First-principles data

1. CuAg9 (C2/m): DFT-r2SCAN volume 16.7 Å³ per atom
2. La-Cu-Al compound LaCu$_{4}$Al$_{6}$ (P$\bar{6}$m2): DFT-r2SCAN volume 15.8 Å³ per atom
3. LaGeS3 (P21/c): r2SCAN+rVV10 volume 23.6 Å³ per atom
4. In$_{3}$PTe$_{2}$Se (Pmn2$_{1}$): r2SCAN+rVV10 volume 31.2 Å³ per atom
5. Eu$_{2}$CuH$_{6}$ (europium copper hydride) (I4/mmm): DFT-r2SCAN volume 10.2 Å³ per atom
6. Ti$_{4}$SnO$_{10}$ (titanium tin oxide) (P$\bar{4}$2$_{1}$m): DFT-r2SCAN volume 10.8 Å³ per atom
7. ScNbC$_{2}$ (scandium niobium carbide) (R$\bar{3}$m): DFT-r2SCAN volume 11.8 Å³ per atom
8. ZnGa2SiSb4 (I-42m): r2SCAN+rVV10 volume 27.8 Å³ per atom
9. NeY$_{3}$Ni$_{19}$B$_{10}$ (C2/m), spin-restricted: DFT-r2SCAN volume 10.1 Å³ per atom
10. Zn$_{27}$O$_{26}$S (F$\bar{4}$3m): DFT-HSE06 volume 12.2 Å³ per atom
11. Ru$_{3}$P$_{2}$ (ruthenium phosphide) (P$\bar{3}$): DFT-r2SCAN volume 13.8 Å³ per atom
12. Y$_{3}$Zr$_{2}$N$_{4}$ (yttrium zirconium nitride) (C2/m): DFT-r2SCAN volume 15.3 Å³ per atom